Calculated properties

rev-vdW-DF2 gives Ru(EtCp) adsorbed on Al/Ru-terminated RuAl(110) a shortest bond from adsorbate Ru to surface Ru of 2.39 Å, a shortest bond from adsorbate Ru to surface Al of 2.67 Å, a longest C-C bond length within the adsorbate of 1.52 Å and a longest Ru-C bond length within the adsorbate of 2.28 Å.